Computed values

Calculations on the process BBrI(g) + e⁻ → BI(g) + Br⁺(g) + 2e⁻ with r2SCAN-D4//ωB97X-D3(BJ) (remark: not checked against measurements) yield an E_th (thermochemical, 0 K) of 15.18 eV.

With r²SCAN, we obtain for the complex formed by N at the O position and Al at the Ga position (N_{O}–Al_{Ga}) in Ga1 In1 O4 Zn1 (space group P2/m, #10) (Ga and Zn ordered in rows, charge +2, C1 but nearly Cs symmetry, local vibrational mode: the 3rd highest of 4 found about its light atoms, shared by the defect's Al and N) (remark: the defect has a further local mode, which wasn't calculated) a fraction of the mode's kinetic energy localized on the defect's N atom of 0.42, a fraction of the mode's kinetic energy localized on the defect's Al atom of 0.33, a kinetic energy distribution (KED) fraction for the more strongly contributing of 2 O atoms located 1.76 Å from the defect Al of 0.10 and a KE(O)/KE(mode) for O at 1.76 Å from defect Al (lower ratio of 2 such atoms) of 0.08.

With ωB97M-V//r2SCAN+rVV10, we obtain for MgCp2 adsorbed on Si(100)-(2×1), with one H on each dimer atom (coverage 0.85 per nm², intact) (remark: not checked against measurements) a ΔE_ads (negative means binding) of -0.60 eV.

With rev-vdW-DF2, we obtain for SiH3CH2CHCH2 adsorbed on Ni/Si-terminated NiSi(111) (remark: some starts fell apart, so it may be short-lived) a shortest interfacial C–Si bond, adsorbate C to surface Si of 1.94 Å, a C–C bond distance in the adsorbate of 1.54 Å, a length of the C–Si bond in the adsorbed state of 1.90 Å and a length of the longest Si-H bond within the adsorbed species of 1.50 Å.